Calculated properties

crystal; symmetry; case; method; formation enthalpy [eV]
BaPb3Te4; Cmmm, orthorhombic; point defect V_Te⁰, at the Te-rich extreme; r2SCAN+rVV10; 2.53